At the DD-r²SCANH with spin-orbit coupling level, tetragonal calcium tin telluride CaSnTe$_2$ (P4/nmm) shows an excess of the least direct gap over the band gap by DD-r2SCANH of 0.02 eV.